Calculated properties

Si(111), with one H on each top Si atom, etch step (*Si)3Si• + Cl2(g) → (*Si)3SiCl + Cl(g) (the dangling bond taking Cl from Cl2), 1.15 nm² cell / r2SCAN+rVV10 (remark: this method missed its lab check on barriers; no saddle was found; other bonds change too; semilocal DFT tends to lower or remove radicals' barriers; the barrier from the intact adsorbed state is unknown) / overall barrier (largest rise from any state to a later one, desorption included) 1.54 eV
methylated amorphous SiO2 (a model of SiOCH), with 2.8 Si-CH3 and 1.4 OH per nm², SiH3Cl adsorbed, 1.45 nm² cell, gas at 10 Pa / transition-state theory on optB88-vdW//r2SCAN+rVV10 (remark: not checked against measurements; one patch of a glass that a learned potential made; the slab may have a lower form) / log10 of the equilibrium fractional coverage by the intact molecule, ignoring reactions (250 °C) -6.3
gaseous WCl5(NHMe)⁻, doublet, anion of: pentachloro(methylamido)tungsten / ωB97X-D3(BJ) / highest Hirshfeld spin population on one Cl atom 0.07 / Hirshfeld spin population on the methylamido ligand 0.00
wurtzite aluminum nitride [P63mc, No. 186], C_N defect, net charge -1 e / r2SCAN meta-GGA (remark: such values missed their lab check, which had only other elements) / initial-state Al 2p binding-energy shift from the perfect crystal (mean over 3 atoms 1.9 Å from the defect's centre, the lower in value of 2 sorts there) -1.17 eV / initial-state Al 2p binding-energy shift from the perfect crystal (one atom 1.9 Å from the defect's centre, the higher in value of 2 sorts there) -1.06 eV / initial-state Al 2p binding-energy shift from the perfect crystal (one atom 3.0 Å from the defect's centre) -0.38 eV
Zn-substituted GaN (P63mc, Ga-site dopant fraction 2.08%, dopant density 9.2×10²⁰ cm⁻³), periodically repeated neutral dopants, lattice constants fixed at the undoped r2SCAN values, no SOC / HSE06 on r2SCAN geometries (remark: this method missed its lab check) / rise of the absorption edge 0.127 eV / optical effective mass of the holes 1.41 m_e / unscreened plasma energy 0.945 eV
Cl-substituted a-InGaZnO4 (initially bare, 6.0 O nm⁻² replaced, 2 Cl for each), 1.16 nm² supercell / RPBE//r2SCAN+rVV10 (remark: a rebuilt layer, which a real surface needn't reach; one patch of a glass that a learned potential made) / shift of the vacuum level from the unmodified surface (against the potential deep in the slab) 1.03 eV
third transition state in the aqueous cleavage of the Si-O bond of Si(OH)3-OGa(OH)2(H2O) (a cluster model of a silicate of Ga) by HF with H3O⁺, 3 further explicit waters, etchant at 1 mol/L, its parts already together, associative path; at this point: 2 H transfers / ωB97M-V/SMD//B3LYP-D4 / Si-O Wiberg bond order (bond to the leaving group) 0.65 / intrinsic atomic orbital charge on the central Si 1.93 e / intrinsic atomic orbital charge on the leaving O -0.93 e
adsorbate-free Ru(0001), reaction OMe* → H2C=O* + H* (ligand's decomposition on a metal; following MeOH → OMe* + H), 1.01 nm² supercell / r2SCAN+rVV10 / Bader charge of the reacting C atom at the transition state 0.43 e / Bader charge of the reacting O atom at the transition state -1.03 e / Bader charge of the reacting H atom at the transition state -0.04 e
clean bixbyite In2O3(111), ligand transfer O* + SF4 → O-SF3* + F*, which hands F to a top In atom (originally bonded to 5 O), 1.78 nm² supercell / r2SCAN+rVV10 (remark: not checked against measurements; a lower path may exist; the ligand ends on another atom) / activation barrier (from the adsorbed state) 0.10 eV / transition-state energy (relative to the separated reactants) -0.95 eV / overall barrier (largest rise from any state to a later one) 0.10 eV
amorphous Al2O3 surface with OH at an areal density of 7.2 nm⁻², Si atom (in Cl2Si; bonded to 2 Cl, and to O and Al of the surface) of reacted SiCl2 (turned into Cl2HOSi (with OH from the slab, on Al)), adsorbed at an areal density of 0.90/nm² / r2SCAN ΔSCF on r2SCAN+rVV10 geometries (remark: not checked against measurements; one small patch, and a learned potential made the glass; the surface is metastable, as it has a lower form; other products may be lower) / core-level Si 2p3/2 binding-energy shift (relative to Si bonded to 2 Cl in gaseous SiCl2) -2.58 eV / initial-state part of the Si 2p3/2 shift (relative to Si bonded to 2 Cl in gaseous SiCl2) -1.21 eV / final-state (screening) part of the Si 2p3/2 shift (relative to Si bonded to 2 Cl in gaseous SiCl2) -1.37 eV
surface reaction O3_ads → O2_ads + O_ads on Ir(111) with 9.7 × 10¹⁴ cm⁻² of preadsorbed O, supercell area of 1.03 nm² / r2SCAN+rVV10//rev-vdW-DF2 (remark: the same calculation in rev-vdW-DF2 missed its lab check on clean surfaces' barriers; the layer rearranges into a higher form than its reference, and a lower one may exist; it may split as it lands; the search may have missed a lower arrangement of the layer; the barrier may be too low, as DFT didn't follow the whole path) / activation barrier from the adsorbed reactant 0.08 eV
organosilicate glass (SiCOH) in porous form (methyl:Si = 2:3, cell formula Si27C18O45H54), reaction Si-O + HF → Si-F + H-O of one molecule with one Si-O bond, site-averaged over 3 representative bonds / r2SCAN+rVV10 (remark: barely checked against measurements; the glass is a bond-switching model; probably about 0.2 eV too low, to judge by coupled cluster on molecules) / transition-state energy (relative to the free gas and the empty glass) 0.89 eV / activation barrier (from the molecule's lowest state beside the bond) 1.35 eV
CH3OH on the mixed nickel/silicon-terminated NiSi (111) surface / detailed balance with unit sticking on r2SCAN+rVV10//rev-vdW-DF2 (remark: the same calculation in rev-vdW-DF2 missed its lab check on binding energies) / log10 of the desorption rate constant in s⁻¹ (200 °C) 6.1 / log10 of the desorption rate constant in s⁻¹ (300 °C) 7.8 / log10 of the desorption rate constant in s⁻¹ (400 °C) 9.0
gaseous P(iPr)Cl2, name: dichloro(isopropyl)phosphine / ωB97M-V//ωB97X-D3(BJ) / change in the cation's energy on relaxing from the neutral's geometry -0.58 eV
Pt at the Mo Σ3 (112) symmetric tilt GB with [1-10] tilt axis (bcc), 0.73 nm² per solute atom / r2SCAN meta-GGA (remark: only its sign was checked against measurements) / Rice-Wang change in the work of separation per solute atom (negative if embrittling) (solute at its most stable site on either fracture surface) -0.71 eV / change in the work of separation per area (solute at its most stable site on either fracture surface) -0.16 J/m²
Si0.25Ge0.75(001)-(2×1) with H background coverage around the reaction site, fully strained to Si (−3.0%), reaction SiHCl3(g) → SiHCl2* + Cl* (dissociative adsorption) at the two atoms of one dimer (bare Si and bare Si), 2.36 nm² supercell / HSE06-D3(BJ)//r2SCAN+rVV10 with a ωB97M-V cluster correction (remark: not checked against measurements; one random arrangement of the alloy) / adsorption energy before reaction (negative if bound) -0.55 eV / reaction energy (from the separated reactants to the product) -2.54 eV
near-interfacial V_O defect with one S atom added, a-SiO2 on a-InGaZnO4, model #2, a-SiO2 side of interface 1, d = 5.7 Å / HSE06 hybrid DFT (remark: one site in one model) / net spin moment (charge state 0) 0.00 μB / length of the S atom's shortest bond, to Si (charge state 0) 2.086 Å / intrinsic atomic orbital (IAO) charge of the S atom (charge state 0) -0.45 e
SiMe2(NMe2)2 adsorbed on bare NiAl(110), coverage 1.08 per nm², intact / r2SCAN+rVV10 / net Bader charge on the adsorbate -0.22 e / work function change on adsorption -2.08 eV
ZnO [P63mc], wurtzite structure, in shear on (10-11) along [-12-10], other stresses relaxed / r2SCAN meta-GGA / strain energy (at 1.4% shear strain) 0.3 meV/atom / strain energy (at 3.5% shear strain) 1.8 meV/atom / strain energy (at 7% shear strain) 7.3 meV/atom / strain energy (at 10.5% shear strain) 16.1 meV/atom / strain energy (at 14% shear strain) 28.4 meV/atom / strain energy (at 17.5% shear strain) 43.7 meV/atom
the gas-phase dissociative electron attachment e⁻ + SiHFCl2 → SiFCl2 + H⁻ / r2SCAN-D4//ωB97X-D3(BJ) (remark: not checked against measurements) / thermochemical threshold energy at 0 K 3.11 eV
CH3CCHC* → CH2CCHC* + H* on the Al-terminated θ-CuAl2(001) surface / harmonic transition-state theory on r2SCAN+rVV10//rev-vdW-DF2 (remark: the same calculation in rev-vdW-DF2 missed its lab check on barriers; the surface itself rearranges) / log10 of the forward rate constant in s⁻¹ (200 °C) 2.3 / log10 of the forward rate constant in s⁻¹ (300 °C) 4.0 / log10 of the forward rate constant in s⁻¹ (400 °C) 5.3 / log10 of the backward rate constant in s⁻¹ (300 °C, per site at unit coverages) 7.6
the aqueous cleavage of the Sn-N bond of Sn(OH)3-NHSn(OH)3 (a cluster model of the oxidised surface of a nitride of Sn) by acid hydrolysis with H3O⁺, 3 further explicit waters, etchant at 1 mol/L, hydrolysis / r2SCAN-D4/SMD//B3LYP-D4 (remark: this method missed its lab check; the change with temperature is unreliable; rough, as its top isn't a saddle; the metal has fewer neighbors than in many solids, so may react far more easily than its film; the metal may hold too few waters; ωB97M-V's barriers on metals are below measured ones; forms with a further bridge, which can be much lower, were left out) / log10 of the Eyring rate per bond in s⁻¹ (80 °C, 1 mol/L of etchant) 4.8 / log10 of the Eyring rate per bond in s⁻¹ (160 °C, 1 mol/L of etchant) 6.4
single gas-phase pair of neutral Zr atoms, lowest electronic state found, relative to the separated-atom limit / scalar-relativistic r2SCAN (remark: not checked against measurements; r2SCAN's free Zr atom has a configuration that isn't the lowest in CCSD(T)) / interaction energy (1 Å apart) 196.4 eV / interaction energy (1.1 Å apart) 123.9 eV / interaction energy (1.2 Å apart) 78.51 eV / interaction energy (1.3 Å apart) 49.03 eV / interaction energy (1.4 Å apart) 29.69 eV / interaction energy (1.5 Å apart) 17.13 eV
a Ga dangling bond (backed by three N) with added F near the interface of SiO2 on the polar faces of Al0.25Ga0.75N, 0.5 Å into the Al0.25Ga0.75N from interface 1, the metal face, (0001), of Al0.25Ga0.75N against SiO2 / HSE06 hybrid DFT (remark: one site in one model; the site was built around H, so may be tight; a lower structure may be missing; the passivant doesn't stay bonded at the defect; the defect moves or rebonds away from this site; not checked against measurements) / passivation reaction energy (negative if exothermic) exchanging atoms with F2 molecules (Fermi level at mid-gap of Al0.25Ga0.75N) -4.17 eV / passivation reaction energy (negative if exothermic) from HF, releasing 1/2 H2 (Fermi level at mid-gap of Al0.25Ga0.75N) -1.26 eV
hexagonal NbRh3 intermetallic [P63/mmc, No. 194] / r2SCAN + SOC (remark: not checked against measurements) / product ρλ of resistivity and mean free path (constant mean free path, along a) 9.96 ×10⁻¹⁶ Ω m² / product ρλ of resistivity and mean free path (constant mean free path, along c) 8.34 ×10⁻¹⁶ Ω m² / product ρλ of resistivity and mean free path (constant mean free path, averaged over directions) 9.35 ×10⁻¹⁶ Ω m²
amorphous indium zinc oxide with an atomic In:Zn ratio of 1:3, O atom (bonded to 3 In and 1 Zn; 3.74 Å from the defect) at an O vacancy holding two H (charge +2; as one H on metal and a hydroxyl; the missing O was bonded to 3 In and 1 Zn; nearest metals Zn at 2.1 Å, In at 2.1 Å, In at 2.2 Å, In at 2.7 Å and Zn at 2.8 Å) / r2SCAN meta-GGA (remark: such values missed their lab check; a learned potential made the glass) / quadrupole coupling C_Q of ¹⁷O -1.56 MHz / field-gradient asymmetry η 0.45
cubic gold [Fm-3m, No. 225], unsupported Ø 0.47 nm nanowire with [100] axial orientation, made, 4-atom repeat unit, axial transport at 300 K / PBEsol on rescaled r2SCAN geometries (remark: not checked against measurements) / ballistic conductance (Fermi level shifted by -0.2 eV) 2.94 G₀ / ballistic conductance (Fermi level shifted by -0.1 eV) 3.00 G₀ / ballistic conductance (Fermi level shifted by +0.1 eV) 3.00 G₀ / ballistic conductance (Fermi level shifted by +0.2 eV) 3.07 G₀
gaseous CoMe(CO)2, name: dicarbonyl(methyl)cobalt / r2SCAN-D4//ωB97X-D3(BJ) (remark: not checked against measurements) / vertical ionization energy 8.35 eV / vertical electron affinity 1.19 eV / adiabatic electron affinity 1.70 eV / anion vertical detachment energy 1.77 eV
an adlayer of CN on Si-terminated CoSi2(111), 1.12 nm² cell / rev-vdW-DF2 / work function (0.9 per nm²) 5.11 eV / mean Bader charge per adsorbate (0.9 per nm²) -1.33 e / work function (3.6 per nm²) 5.83 eV / mean Bader charge per adsorbate (3.6 per nm²) -0.93 e / work function (5.4 per nm²) 6.07 eV / mean Bader charge per adsorbate (5.4 per nm²) -0.92 e
the reaction NiCp(NO)(g) + 3 H2(g) → Ni(s) + CpH(g) + NH3(g) + H2O(g) / r2SCAN+rVV10//rev-vdW-DF2 (remark: this method missed its lab check, putting depositions too far uphill) / electronic reaction energy -3.63 eV / reaction free energy with each gas at 1 bar (200 °C) -2.75 eV / reaction free energy with each gas at 1 bar (300 °C) -2.67 eV / reaction free energy with each gas at 1 bar (400 °C) -2.59 eV
reactant complex of the gas-phase protolysis MoH2Cp2 + HI → MoH2CpI + CpH, singlet state / ωB97M-V//ωB97X-D3(BJ) (remark: not checked against measurements) / enthalpy at 298 K relative to the separated reactants -27.7 kJ/mol
cubic ruthenium aluminide [Pm-3m, No. 221], (210) face, outer planes as cut: Ru/Al/Ru/Al at depths of 0.0/0.7/1.3/2.0 Å / r2SCAN+rVV10//rev-vdW-DF2 (remark: not checked against measurements) / work function 4.44 eV